The recoil ejection of O from the surface of initially bare TiN(100), then modified (N replaced by O: 8.4 per nm²) (outward normal impulse on the oxygen atom, bound to the surface via 5 titanium neighbors and recessed 0.18 Å from the highest atom, 0.71 nm² simulation cell at 0 K) was studied in RPBE on r2SCAN geometries (remark: not checked against measurements), where its E_removal (neutral O to infinite separation, unrelaxed) equals 7.74 eV. The recoil ejection of Cl from the surface of Cl/Si(100) at a coverage of 6.8 nm⁻² (substrate initially bare with p(2×2) buckled dimers) (outermost Cl coordinated to 1 Si of the surface, kicked straight out along the normal, lateral cell area 1.18 nm², 0 K) was studied in HSE06 on r2SCAN geometries (remark: the same calculation in r2SCAN missed its lab check on differences between elements' cohesive energies), where its E_removal (neutral Cl to infinite separation, unrelaxed) equals 4.06 eV. Within RPBE on r2SCAN geometries, the recoil ejection of Cl from the surface of surface obtained by adding 4.6 Cl atoms per nm² to bare Cu(111) (Cl recoil perpendicular to and away from the surface, outermost site, 3 Cl–Cu surface bonds, cell area 0.66 nm², 0 K) (remark: the same calculation in r2SCAN missed its lab check on differences between elements' cohesive energies) is found to have an E_removal (neutral Cl to infinite separation, unrelaxed) of 2.86 eV. Within RPBE on r2SCAN geometries, the recoil ejection of Ga(OH) from the surface of rearranged form of amorphous InGaZnO4 with OH (center-of-mass impulse on Ga(OH) along the outward normal, with its Ga atom 2.48 Å below the highest atom and 3 Ga-O bonds to the substrate, cell area 1.16 nm², T = 0 K) (remark: not checked against measurements; a learned potential made the glass) is found to have a ΔE for removal of neutral Ga(OH) to infinity (all atoms frozen) of 7.11 eV. The recoil ejection of Si(NH2) from the surface of β-Si₃N₄(0001) covered with NH₂ (6.0 nm⁻²) and NH (6.0 nm⁻²) (center-of-mass impulse on Si(NH₂) along the outward normal, with its Si atom 2.27 Å below the highest atom and 3 Si-N bonds to the substrate, cell area 1.50 nm², T = 0 K) was studied in r²SCAN (remark: not checked against measurements), where its ΔE for removal of neutral Si(NH₂) to infinity (all atoms frozen) equals 12.71 eV. The recoil ejection of SiCl from the surface of (2×1)-reconstructed Si₀.₅Ge₀.₅(100) surface with every dimer atom capped by a single Cl (kick along the outward normal to the group SiCl as a whole, which has 1 Si-Si and 2 Si-Ge bonds to the surface and whose Si lies 2.05 Å below the highest atom, 1.22 nm² cell at 0 K) was studied in PBEsol on r2SCAN geometries (remark: not checked against measurements), where its ΔE for removal of neutral SiCl to infinity (all atoms frozen) equals 5.67 eV. The recoil ejection of O from the surface of fluorinated monoclinic HfO2(001), with 7.6 bridging F per nm² (outward normal impulse on the oxygen atom, bound to the surface via 3 hafnium neighbors and recessed 1.71 Å from the highest atom, 1.06 nm² simulation cell at 0 K) was studied in PBEsol on r2SCAN geometries (remark: not checked against measurements), where its E_removal (neutral O to infinite separation, unrelaxed) equals 10.21 eV. The recoil ejection of F from the surface of fluorinated α-Al2O3(1-102), with 8.2 terminal F and 8.2 bridging F per nm² (PKA: F with 1 F–Al bond to the surface, depth from topmost atom: 0.01 Å, direction: outward normal, cell: 1.22 nm², temperature: 0 K) was studied in RPBE on r2SCAN geometries (remark: not checked against measurements), where its E_removal (neutral F to infinite separation, unrelaxed) equals 6.60 eV.